Crystal; Symmetry; System; Theory; Remark; Result
3C-SiC (F-43m) with Ge on 0.926% of the C sites (4.5×10²⁰ cm⁻³); -; periodic array of neutral dopants, at the undoped r2SCAN lattice, no spin-orbit coupling; LAK on r2SCAN geometries; not checked against measurements; "shift of the lowest split CBM level upon doping -0.077 eV; spectral weight (split conduction band edge, lowest level) 33 %; energy shift on doping of the second-lowest component of the split conduction band minimum 0.017 eV; spectral weight carried by the second-lowest level arising from the conduction-band-edge splitting 66 %"
(0001)-oriented α-Al₂O₃ with a hydroxylated surface (15.3 bridging OH sites/nm²); -; band of the O-H stretch of hydrogen-bonded OH bonded to two Al (2 modes per cell) at the reacting site before the step O-H* + HfCl4 → O-HfCl3* + HCl, slab model with a cell area of 1.4 nm²; DFT-PBEsol; such values missed their lab check in r2SCAN+rVV10; intensity-weighted band center in the harmonic approximation 3402 cm⁻¹
trisilicon tetranitride (Si₃N₄); P6₃/m, no. 176; β-Si₃N₄ structure, uniaxial compression along [21̄1̄0], all other stress components relaxed; DFT (r2SCAN); -; "length of the most stretched Si–N bond at 10% compressive strain 1.753 angstrom; length of the most stretched Si–N bond at 12% compressive strain 1.757 angstrom; length of the most stretched Si–N bond at 14% compressive strain 1.762 angstrom; length of the most stretched Si–N bond at 14.2% compressive strain 1.762 angstrom"
reaction Ti(CH3CH(CH3)O)* + H* → Ti* + CH3CH(CH3)OH* on Si-terminated C54-TiSi2(111); -; -; harmonic transition-state theory on r2SCAN+rVV10//rev-vdW-DF2; "the same calculation in rev-vdW-DF2 missed its lab check on barriers; the saddle is only one stage's, and another may be higher; DFT didn't follow the whole path"; "log₁₀(k1/s⁻¹), forward step, per site with θ = 1 for each adsorbed reactant, T = 200 °C -8.4; log₁₀(k1/s⁻¹), forward step, per site with θ = 1 for each adsorbed reactant, T = 300 °C -4.6; log₁₀(k1/s⁻¹), forward step, per site with θ = 1 for each adsorbed reactant, T = 400 °C -2.0; log10 of the reverse rate coefficient in s⁻¹ per surface site at 300 °C, for unit coverages of the reacting species 11.6"
OH/H-terminated Si(100)-(2×1) (one of each per dimer, all OH on the same side of the dimer row); -; "C atom (bonded to H, 2 C and Mg; one of 10 alike) of intact adsorbed MgCp2, at a coverage of 0.85/nm²"; r2SCAN ΔSCF on r2SCAN+rVV10 geometries; not checked against measurements; "carbon 1s core-electron binding energy shift (ΔCEBE) relative to the C site bonded to H, 2 C and Mg in a free magnesocene molecule -1.75 eV; initial-state part of the C 1s shift (relative to C bonded to H, 2 C and Mg in gaseous MgCp2) -0.60 eV; final-state (screening) part of the C 1s shift (relative to C bonded to H, 2 C and Mg in gaseous MgCp2) -1.15 eV"
gaseous SnH3Cl; -; name: chlorotrihydridotin; binary-encounter-Bethe (BEB) theory on Hartree-Fock orbitals with an ωB97M-V threshold; not checked against measurements; "σ_ion (total, electron impact, 100 eV) 7.83 Å²; σ_ion (total, electron impact, 200 eV) 5.81 Å²; σ_ion (total, electron impact, 500 eV) 3.23 Å²; σ_ion (total, electron impact, 1000 eV) 1.91 Å²"
the reaction C2* → 2 C* on Co(0001); -; -; rev-vdW-DF2; this method missed its lab check; ETS − EIS, with the adsorbed reactant as initial state 1.45 eV
the gas-phase dissociation Ga(C5Me5)⁺ → Ga⁺ + C5Me5; -; -; ωB97M-V//ωB97X-D3(BJ); "not checked against measurements; a structure keeps a stray imaginary mode"; D(0 K) 2.10 eV
gaseous CuC10H19N2 in the saturated vapor over solid Cu2(C10H19N2)2 (C10H19N2 has SMILES CC(C)(C)N=C1CCC(C)(C)[N-]1); -; molecular crystal, space group P21/c, 2 formula units per primitive cell; PBE0-D4//rev-vdW-DF2; "the same calculation in rev-vdW-DF2 missed its lab check on differences between like compounds; melting and decomposition are ignored; this method overstates metal-organics' vapor pressures, on average over tenfold; a very soft mode may overstate the entropy and pressure"; mol. frac. at temp. where VP is 1 Torr 2.6e-19
Ir vacancy diffusion along the Σ3(111)[11̄0] symmetric tilt grain boundary in CsCl-type IrAl; -; -; DFT-PBEsol; not checked against measurements; defect segregation energy, E_seg, from the IrAl bulk to the boundary (negative for attraction) 1.08 eV
CsCl-type LuPd; -; -; TASK; not checked against measurements; ρ₀λ product (constant mean free path approximation) 8.41 ×10⁻¹⁶ Ω m²
hydroxylated monoclinic HfO₂(1̄11) surface (2.3 terminal OH/nm², 2.3 bridging OH/nm²); -; C atom (bonded to 2 H, O and C) of intact adsorbed SiMe3(OEt), at a coverage of 0.76/nm²; HSE06 ΔSCF on r2SCAN+rVV10 geometries; its lab check passed, but had no case like this; C 1s core-level binding energy (CLBE, from the surface's pre-adsorption vacuum level, aligned to one measured peak) 291.71 eV
gaseous MgCl(SH)⁺; -; doublet, cation of: chloro(sulfanyl)magnesium; ωB97X-D3(BJ); -; "Mg–Cl separation 2.121 angstrom; Mg–S separation 2.503 angstrom; chlorine–magnesium–sulfur angle 175 deg"
gas-phase reaction WF6 + SiF(OH)(OSiH3)2 → W(OSiF(OSiH3)2)F5 + HF; -; "second reactant: a molecular model of a silanol beside a fluoride; surface modeled: silica"; transition-state theory with Eckart tunneling on PBE0-D3(BJ)//ωB97X-D3(BJ); not checked against measurements; "common logarithm of the high-pressure limiting rate coefficient in cm³ molecule⁻¹ s⁻¹ at 100 °C -24.7; common logarithm of the high-pressure limiting rate coefficient in cm³ molecule⁻¹ s⁻¹ at 200 °C -22.9; common logarithm of the high-pressure limiting rate coefficient in cm³ molecule⁻¹ s⁻¹ at 300 °C -21.8; common logarithm of the high-pressure limiting rate coefficient in cm³ molecule⁻¹ s⁻¹ at 400 °C -20.9"
zinc-blende SiGe; F-43m; P on Ge's site next to a vacancy of Si, an ordered alloy, charge 0, spin 1/2, about Cs symmetry, nucleus: Ge with 3 Si at 2.41 to 2.50 Å, 3.64 Å from the atom with the most spin, mean of 2 alike; DD-PBE0 on HSE06 geometries; -; Voronoi spin population of the atom 0.035 electrons
4H-carborundum; P6₃mc, no. 186; W interstitial defect, atoms exchanged with reservoirs of the pure elements; hybrid DFT (HSE06); "a lower state may be missing; a hybrid suits this metal reservoir poorly; not checked against measurements"; "formation energy for EF in the middle of the band gap 9.62 eV; most stable charge state with the Fermi level at midgap 1 e; formation energy in the +4 charge state with the Fermi level at the valence band maximum 6.09 eV; formation energy in the +3 charge state with the Fermi level at the valence band maximum 6.26 eV; formation energy in the +2 charge state with the Fermi level at the valence band maximum 6.85 eV; formation energy in the +1 charge state with the Fermi level at the valence band maximum 8.05 eV"
(2×1)-reconstructed Ge(100) surface with each dimer atom capped by a single H; -; band of the Ge-H stretch of GeH bonded to three Ge (4 modes per cell) at the reacting site after the step Ge-H* + Hf(NEtMe)4 → Ge-Hf(NEtMe)3* + HNEtMe, slab model with a cell area of 1.3 nm²; r2SCAN+rVV10; the product may have lower forms; "intensity-weighted band center in the harmonic approximation 2040 cm⁻¹; band position with Morse anharmonic correction 1958 cm⁻¹; harmonic wavenumber after deuteration (H → D) 1452 cm⁻¹"
IGZO (ZnInGaO₄); R3m, no. 160; vanadium-on-Ga substitution; DD-RSH-CAM; -; "minimum V–O interatomic distance in charge state +2 1.74 angstrom; Δr(V) from the lattice site, q = +2 0.03 angstrom; minimum V–O interatomic distance in charge state +1 1.76 angstrom; Δr(V) from the lattice site, q = +1 0.05 angstrom; minimum V–O interatomic distance in charge state 0 1.93 angstrom; Δr(V) from the lattice site, q = 0 0.08 angstrom"
amorphous TiO₂ with 4.1×10¹⁴ OH/cm²; -; HfI4 adsorbed, 1.46 nm² periodic slab, gas held at 10 Pa; transition-state theory on r2SCAN+rVV10; "not checked against measurements; one patch of a glass that a learned potential made"; log10(θ) at adsorption-desorption equilibrium for the intact molecule, 250 °C, reactions ignored 0.0
GB diffusion of Ga in fcc Au, Σ9 (221)[11̄0] symmetric tilt boundary; -; -; DFT-PBEsol; the same calculation in r2SCAN missed its lab check; segregation energy from the energetically most favorable site in bulk gold (negative if exothermic) -0.34 eV
NH adsorbed on the Ir(111) surface; -; -; rev-vdW-DF2; -; "minimum adsorbate–surface N–Ir distance 2.02 angstrom; d(N–H) in the adsorbate 1.02 angstrom"
surface reaction Ta(CH₃C(CH₂)(CH₃)N)(ads) → Ta(ads) + CH₃C(CH₂)(CH₃)N(ads) on Al₃Ta(110) (Al termination); -; -; rev-vdW-DF2; the surface itself rearranges; "r(Ta···N) of the scissile bond in the transition structure 3.23 angstrom; transition-state imaginary-mode wavenumber with immobile slab atoms, sign dropped 99 cm⁻¹; Q_ads^TS (Bader, net) -2.49 e; ΔE_ZPE‡ for the forward reaction -0.04 eV"
NiSi2; Fm-3m; -; DFT (r2SCAN); not checked against measurements; area-normalised bulk conductance in the ballistic limit ([001] direction, 300 K) 0.522 ×10¹⁵ S/m²
RhCl(PF3) adsorbed on Rh(211); -; -; rev-vdW-DF2; "this method missed its lab check; some starts fell apart, so it may be short-lived"; formation energy relative to Rh(s), HCl(g), HF(g), PH₃(g) and H₂(g) -4.20 eV
NbPSe; Immm, no. 71; structure optimized with r2SCAN, axes chosen so that c > b > a; DFT (r2SCAN); -; "ballistic-limit conductance per cross-sectional area, current crossing the (001) plane 0.216 ×10¹⁵ S/m²; ballistic-limit conductance per cross-sectional area, current crossing the (100) plane 0.324 ×10¹⁵ S/m²; ballistic-limit conductance per cross-sectional area, current crossing the (010) plane 0.333 ×10¹⁵ S/m²; ballistic-limit conductance per cross-sectional area, current crossing the (110) plane 0.351 ×10¹⁵ S/m²; ballistic-limit conductance per cross-sectional area, current crossing the (101) plane 0.318 ×10¹⁵ S/m²; ballistic-limit conductance per cross-sectional area, current crossing the (011) plane 0.327 ×10¹⁵ S/m²"
tantalum(IV) carbide (TaC); Fm3̄m, no. 225; Si randomly substituted for Ta, Ta-site fraction 12%, overall site fraction 5.8/100; r2SCAN on PBEsol geometries; -; density of states at the Fermi level 0.27 states/(eV atom)
gas-phase reaction ZrCl3(dmae) → ZrCl3 + dmae; -; dmae: 2-dimethylaminoethoxo; a collision-limit estimate on r2SCAN-D4//PBE0-D3(BJ); not checked against measurements; "common logarithm of an upper bound on the high-pressure-limit rate constant in s⁻¹ at 200 °C -34.8; common logarithm of an upper bound on the high-pressure-limit rate constant in s⁻¹ at 300 °C -25.1; common logarithm of an upper bound on the high-pressure-limit rate constant in s⁻¹ at 400 °C -18.4"
scission of PtCl₂(CO)* into PtCl(CO)* and Cl* on the (011) face of PtSi terminated by Si (axes b < a < c); -; -; r2SCAN+rVV10//rev-vdW-DF2; "the same calculation in rev-vdW-DF2 missed its lab check; the saddle is mainly another motion than the bond's breaking; further bonds break past the saddle"; ETS − EIS, with the adsorbed reactant as initial state 0.01 eV
an isolated pair of neutral In and Sb atoms; -; lowest electronic state found, the interaction energy over the bare nuclei's repulsion; scalar-relativistic r2SCAN; not checked against measurements; "screening function φ(0.35 Å) 0.0902; screening function φ(0.4 Å) 0.0718; screening function φ(0.45 Å) 0.0587; screening function φ(0.5 Å) 0.0485; screening function φ(0.6 Å) 0.0331; screening function φ(0.7 Å) 0.0224"
dissociation of adsorbed CH₃N(CH₃)CHCH₂ into adsorbed CH₃N(CH₃)CCH₂ and H on the Al/Ni-terminated NiAl(110) surface; -; -; harmonic transition-state theory on optB88-vdW//rev-vdW-DF2; the same calculation in rev-vdW-DF2 missed its lab check on barriers; "log₁₀ of the forward rate constant kf (s⁻¹) at 200 °C 3.8; log₁₀ of the forward rate constant kf (s⁻¹) at 300 °C 5.5; log₁₀ of the forward rate constant kf (s⁻¹) at 400 °C 6.7; log10 of the reverse rate coefficient in s⁻¹ per surface site at 300 °C, for unit coverages of the reacting species 5.3; log₁₀ of the surface reaction probability per collision from the gas phase at 300 °C -5.6"
GaAs (F-43m) with Te on 6.25% of the As sites (1.4×10²¹ cm⁻³); -; periodic array of neutral dopants, at the undoped r2SCAN lattice, no spin-orbit coupling; LAK on r2SCAN geometries; not checked against measurements; "position of the L conduction-band minimum relative to Ec before doping 0.276 eV; doping-induced change in the conduction valley offset EL − Ec -0.031 eV"
reactant complex (RC) for TiF₄ + HN(CH₃)₂ → Ti(N(CH₃)₂)F₃ + HF (protolysis, gas phase); -; 2S+1 = 1; PW6B95-D3(BJ)//ωB97X-D3(BJ); not checked against measurements; ΔH(298 K) relative to separated reactants -89.7 kJ mol⁻¹